[DFT-r2SCAN] Pd2SnTe (P-6m2): reflectance (450 nm) = 53 %, reflectance (550 nm) = 56 %, reflectance (633 nm) = 63 %, reflectance (650 nm) = 63 %